Simulation summary

When CaB2C2 in I4/mcm is calculated with r²SCAN, the formation energy is -0.5 eV/atom.
When Pt5W in R32 is calculated with SG4 (remark: doubtful: it includes the strain energy of another functional's geometry), the formation energy is -0.2 eV/atom.
When Sn4CuAuPd2 in P-3m1 is calculated with HSE (remark: doubtful: it includes the strain energy of another functional's geometry), the formation energy is -0.4 eV/atom.
We ran OFR2 on Al5CuNi2 in R3m (remark: doubtful: it includes the strain energy of another functional's geometry) and found that its formation energy is -0.2 eV/atom.
We ran rev-vdW-DF2 on Ti2Rh3 in I4/mmm (remark: doubtful: it includes the strain energy of another functional's geometry) and found that its formation energy is -0.7 eV/atom.
We ran r2SCAN+D3(BJ) on In5Au3Sb in Imm2 (remark: doubtful: it includes the strain energy of another functional's geometry) and found that its formation energy is -0.2 eV/atom.
We ran r2SCAN+SOC on Ir2Lu5 in C2/c and found that its formation energy is -0.8 eV/atom.
We ran LDA on ScPdAuZn in F-43m (remark: doubtful: it includes the strain energy of another functional's geometry) and found that its formation energy is -0.7 eV/atom.
We ran r2SCAN+D3(BJ) on ReO3-type calcium zirconium hexafluoride and found that its formation energy is -4.1 eV/atom.
When ordered Zr0.5Ti0.5CoNi6 in I4/mmm is calculated with r²SCAN, the formation energy is -0.2 eV/atom.
When Al4In2As3Sb3 in Cm is calculated with PET-OMat-S (machine-learned potential), the formation energy is -0.2 eV/atom.
We ran GGA-PBEsol on AlPd2Y2 in P4/mbm and found that its formation energy is -0.8 eV/atom.
We ran SevenNet-0+D3(BJ) (machine-learned potential) on YSI in Pmmn and found that its formation energy is -2.0 eV/atom.
We ran r²SCAN on MoPt2Si3 in Pmc21 and found that its formation energy is -0.6 eV/atom.
When AlNi4Ta2Ge5 in I4/mmm is calculated with BEEF-vdW, the formation energy is -0.1 eV/atom.
We ran r²SCAN on AlGa2N2As in Imm2 and found that its formation energy is -0.5 eV/atom.
We ran OFR2 on InNi2Y in R-3m (remark: doubtful: it includes the strain energy of another functional's geometry) and found that its formation energy is -0.4 eV/atom.
We ran HSE on Ti7Co6 in R-3m (remark: doubtful: it includes the strain energy of another functional's geometry) and found that its formation energy is 0.0 eV/atom.
When W3CrAg2Sc2O16 in P-4m2 is calculated with r²SCAN, the formation energy is -2.2 eV/atom.
We ran SOGGA on Ru4WTa5 in P4/mmm (remark: doubtful: it includes the strain energy of another functional's geometry) and found that its formation energy is -0.3 eV/atom.
When In3Ag8 in C2/m is calculated with GGA-PBEsol, the formation energy is -0.1 eV/atom.
We ran WC on AuKCl2 in P6_3/mmc (remark: doubtful: it includes the strain energy of another functional's geometry) and found that its formation energy is -1.1 eV/atom.
When IrKSe2 in R-3m is calculated with PET-OMAD-S (machine-learned potential), the formation energy is -0.6 eV/atom.
When MoVTi4 in Amm2 is calculated with PET-OMat-S (machine-learned potential), the formation energy is 0.0 eV/atom.
We ran SOGGA on Cu2SrSi2 in I4/mmm (remark: doubtful: it includes the strain energy of another functional's geometry) and found that its formation energy is -0.4 eV/atom.
We ran HSE on Cu2Ni7 in P-62m (remark: doubtful: it includes the strain energy of another functional's geometry) and found that its formation energy is 0.0 eV/atom.
When BaSr3Cu2Si4O14 in Cm is calculated with HSE, the formation energy is -2.7 eV/atom.
We ran vdW-DF3-opt1 on TaWMo4RuIr in Pmm2 and found that its formation energy is -0.1 eV/atom.
We ran HSE on Ag2GeSSe2 in Cmc2_1 and found that its formation energy is -0.3 eV/atom.
When K2Li2RhO4 in C2/m is calculated with HSE, the formation energy is -1.4 eV/atom.
We ran r²SCAN on orthorhombic CaZrO3 in Pnma and found that its formation energy is -3.6 eV/atom. Measurements on CaZrO3 (Pnma) find a formation enthalpy of -3.6591 eV/atom (298 K).
When Co3MoSi2Ge2 in P1 is calculated with GGA-PBEsol, the formation energy is -0.3 eV/atom.